Within DFT (r2SCAN), BaTiAsPS8 [P3] is found to have a formation energy of -0.89 eV per atom.

rhombohedral Ge$_{3}$C [R3m] was studied in DFT (PBEsol) (remark: doubtful), where its Drude plasma energy (along c) equals 1.365 eV.

trigonal ordered Hg$_{0.5}$Cd$_{0.5}$S$_{0.75}$Se$_{0.25}$ [P3m1] was studied in DFT (r2SCAN), where its hole mass (harmonic mean over directions) equals 0.155 m_e.

orthorhombic ordered In$_{0.5}$Ga$_{0.5}$As$_{0.5}$Sb$_{0.5}$ [I2$_{1}$2$_{1}$2$_{1}$] was studied in hybrid DFT (HSE06), where its calculated smallest direct gap equals 0.309 eV.